orthorhombic BiPtTe [Pmn2$_1$] by r2SCAN+rVV10 => density of electronic states at ε$_F$ 0.51 per eV per atom
tetragonal Y$_4$CON$_2$ [I4/mmm] by r²SCAN => density of electronic states at ε$_F$ 0.023 per eV per atom
Ac2Fe3CoSi4 [P-4m2] by r²SCAN => density of electronic states at ε$_F$ 0.52 per eV per atom
tetragonal Rh$_4$Pd$_2$In$_2$C [P4/mmm] by r²SCAN => density of electronic states at ε$_F$ 0.79 per eV per atom